Computed values

With PBEsol on HSE06 geometries, we obtain for V_O-W_Hf in baddeleyite-type HfO2 (charge +2, spin 1, on the O site with 3 Hf at a mean 2.08 Å, about C1 symmetry, nucleus: O with 1 W at 1.93 Å and 2 Hf at 2.12 to 2.22 Å, 1.93 Å from the atom with the most spin) a ¹⁷O A_iso of 1.56 MHz, a ¹⁷O anisotropic hfi parameter (A∥ − a)/2 of -3.60 MHz, a CQ(¹⁷O) of 2.65 MHz and a spin density integrated over the atom's Voronoi cell of 0.064 electrons.